DFT results

Au2AgZn in P4/mmm by DFT-PBEsol -> DOS near E_F (about ±0.2 eV) 0.282 states/eV per atom, average electron speed at the Fermi level 9.910 10⁵ m/s
CdSnTe2 in P4/mmm, in the unit cell of PbSnTe2 by LAK -> DOS near E_F (about ±0.2 eV) 0.215 states/eV per atom, average electron speed at the Fermi level 6.012 10⁵ m/s
Ge3Se4 in C2/m by rev-vdW-DF2 -> DOS near E_F (about ±0.2 eV) 0.372 states/eV per atom
β-MoB2 in R-3m by WC -> DOS near E_F (about ±0.2 eV) 0.315 states/eV per atom
AlCoIrMn in P4/nmm, uniaxially strained by +2.4% along [001] by DFT (LDA) -> DOS near E_F (about ±0.2 eV) 0.680 states/eV per atom, electron spin polarization in an energy window around E_F 86.32 %, maximum site-projected spin moment 2.863 Bohr magnetons
CaLuMg6 in P-6m2 by PBEsol+SOC -> DOS near E_F (about ±0.2 eV) 0.770 states/eV per atom
Ir6TiV in P-6m2, P = 20 GPa by DFT-PBEsol -> DOS near E_F (about ±0.2 eV) 0.546 states/eV per atom
Co3Ni2Pd in P2/m by DFT-r2SCAN -> DOS near E_F (about ±0.2 eV) 0.709 states/eV per atom, electron spin polarization in an energy window around E_F -62.54 %, G_VRH 66.74 GPa, Hill Young's modulus E_H 181.0 GPa, maximum site-projected spin moment 2.056 Bohr magnetons, Poisson's ratio (Hill) 0.356